{"formula": "tetragonal MgSc2Ru", "sg": "P4/mmm", "xc": "vdW-DF3-opt2", "mean atomic volume [Å³/atom]": 20}
{"formula": "triclinic C32H22CuN8O4S4", "sg": "P1", "case": "under 2 GPa", "xc": "B1WC", "magnetization M [μB per atom]": 0.0}